According to PBEsol ΔSCF on r²SCAN+rVV10 geometries, a C atom (in C8H13Pt; bonded to H and 2 C, and to 2 Mo of the surface) of the adsorbed product of the step Pt(MeCp)Me3 → Pt(MeCp)Me2* + Me* on Mo(110) (clean surface) (coverage 0.89 × 10¹⁴ cm⁻²) (remark: not checked against measurements; the product may have lower forms) has a core-level C 1s binding-energy shift (relative to C bonded to H, 2 C and Pt in gaseous Pt(MeCp)Me3, C-C 1.43 Å, C-Pt 2.33 Å, after adding the adsorbate-free surface's work function) of -1.06 eV.